With Boltzmann equation in PET-MAD (on a structure that the potential relaxed and DFT didn't), we obtain for rhombohedral MgTi2O3 in R-3m (temperature: 300) a Λ50 at room temperature (phonon BTE, MLIP) of 20.9 nm.
With Boltzmann equation in PET-OMat (on a structure that the potential relaxed and DFT didn't), we obtain for monoclinic CoTaO4 in P2/c (temperature: 300) a Λ50 at room temperature (phonon BTE, MLIP) of 41.6 nm.
Calculations on tetragonal TaVFe4Al2 in P4/mmm (temperature: 300) with Boltzmann equation in PET-OMat (on a structure that the potential relaxed and DFT didn't) yield a Λ50 at room temperature (phonon BTE, MLIP) of 73.1 nm.
Calculations on trigonal SrZn2P2 in P-3m1 (temperature: 300, grain: 50) with Boltzmann equation in PET-MAD (on a structure that the potential relaxed and DFT didn't) yield a Λ50 at room temperature (phonon BTE, MLIP) of 50.3 nm and a mean LTC in 50 nm grains at room temperature from Boltzmann transport calculations using a machine-learned force field of 4.6 W m-1 K-1.
Calculations on trigonal CaZn2As2 in P-3m1 (temperature: 300, grain: 50) with Boltzmann equation in PET-MAD (on a structure that the potential relaxed and DFT didn't) yield a Λ50 at room temperature (phonon BTE, MLIP) of 35.0 nm and a mean LTC in 50 nm grains at room temperature from Boltzmann transport calculations using a machine-learned force field of 2.5 W m-1 K-1.
Calculations on cubic MgPo in F-43m (temperature: 300) with Boltzmann equation in PET-MAD (on a structure that the potential relaxed and DFT didn't) yield a Λ50 at room temperature (phonon BTE, MLIP) of 273.4 nm.
With Boltzmann equation in PET-MAD (on a structure that the potential relaxed and DFT didn't), we obtain for cubic PtGeTe in P213 (temperature: 300) a Λ50 at room temperature (phonon BTE, MLIP) of 95.9 nm.
With Boltzmann equation in PET-MAD (on a structure that the potential relaxed and DFT didn't), we obtain for rhombohedral LuTaN2 in R3m (temperature: 300) a Λ50 at room temperature (phonon BTE, MLIP) of 136.0 nm.
Calculations on GaAlBiSb in R3m (temperature: 300, grain: 50) with Boltzmann equation in PET-MAD (on a structure that the potential relaxed and DFT didn't) yield a Λ50 at room temperature (phonon BTE, MLIP) of 463.3 nm and a mean LTC in 50 nm grains at room temperature from Boltzmann transport calculations using a machine-learned force field of 4.8 W m-1 K-1.